DFT results

Zn substituting for Ru at the Σ5 (310)[001] symmetric tilt grain boundary in CsCl-type RuAl, substituting for Ru 3.2 Å from the boundary plane, one solute atom per 0.84 nm² by r2SCAN meta-GGA (remark: not checked against measurements) => E_seg relative to a substitutional site in bulk RuAl (negative if bound) 0.36 eV